Calculated properties

amorphous ternary oxide containing gallium and zinc in a mole ratio of 2 to 1, O atom (bonded to 2 Ga and 1 Zn at 1.82 to 2.01 Å) (the higher in coupling of 2 such), pristine, quenched model 7
functional: LAK on r2SCAN geometries
remark: such values missed their lab check; a learned potential made the glass
quadrupole coupling C_Q of ¹⁷O: 4.78 MHz

amorphous ternary oxide containing indium and zinc in a mole ratio of 2 to 1, O atom (bonded to 2 In and 2 Zn; 2.60 Å from the defect) at interstitial H (charge -1; as a hydroxyl; nearest metals Zn at 2.4 Å, Zn at 2.7 Å, Zn at 2.7 Å, In at 2.8 Å and In at 2.9 Å)
functional: HSE06 on r2SCAN geometries
remark: such values missed their lab check; a learned potential made the glass; it may ionize in a larger cell; metals trap two of the electrons, and in HSE06 such forms are almost never as stable as charge +1; includes a lasting rearrangement of the glass
quadrupole coupling C_Q of ¹⁷O: -2.69 MHz